{"formula": "a-SiO2 (4.1 OH/nm²)", "case": "band of the Mo-O stretch of O bonded to Mo (one mode per cell) at the reacting site before the step O-H* + O-MoOCl3* → (O)2MoOCl2* + HCl (earlier: MoOCl4 binds at O-H and loses Cl as HCl), 1.5 nm² cell", "xc": "rev-vdW-DF2", "remark": "one small patch, and a learned potential made the glass", "⟨d⟩ of the stretching bonds [Å]": 1.669}